Computed values

formula	space group	case	theory	result
Ca$_{2}$Al$_{2}$S$_{5}$	No. 164	-	HLE16	hole conductivity effective mass (directional harmonic mean) 1.058 mₑ
BaTiSe3	P63/mmc	+2% uniaxial strain along [0001], other dimensions held	r2SCAN	average nearest-neighbor distance ⟨d$_{NN}$⟩ 2.762 Å; minimum first-shell coordination distance d$_{min}$ of Ba 3.542 Å; longest Ba bond length in the first coordination shell 3.700 Å
CrIn$_{2}$Se$_{2}$S$_{2}$	No. 74	spins alternating (110) planes	r2SCAN	N(E) within ~0.4 eV of E$_{F}$ 0.297 states/eV per atom; largest single-site spin moment (m$_{max}$) 3.376 Bohr magnetons; energy difference ΔE relative to the ferromagnetically initialised solution 42.42 meV per Cr atom
Ti$_{3}$Ru$_{5}$Al$_{4}$	No. 25	-	PBEsol	N(E) within ~0.4 eV of E$_{F}$ 0.492 states/eV per atom